{"formula": "CoSnSi", "sg": "P21/m", "xc": "PBEsol", "mean distance from the Sn site to its 10 nearest neighbours [Å]": 2.929}